DFT results

- LiBa2AlSi2 [Ibam, No. 72]: r2SCAN magnetization M 0.00 μB/atom
- HfAs2S2 [P-3m1]: r²SCAN+rVV10 magnetization M 0.00 μB/atom
- Cs4HgGa12Sb6P4 [R-3, No. 148]: r2SCAN magnetization M 0.00 μB/atom
- ZnIn2Se3 [P3m1, No. 156]: r2SCAN magnetization M 0.00 μB/atom
- Ru3IrSb9Te3 [R3, No. 146]: r2SCAN magnetization M 0.00 μB/atom
- Ca3Ta2Si [P4/nmm, No. 129]: r2SCAN magnetization M 0.00 μB/atom
- ZnBeTe2 [I-42d]: r2SCAN magnetization M 0.00 μB/atom
- α-iron disilicide: r2SCAN (remark: the magnetic order is undecided) magnetization M 0.05 μB/atom